Simulation summary

SnLa2O5 (space group Pnma), (101) surface plane by DFT (r2SCAN) → surface energy 0.9 J/m²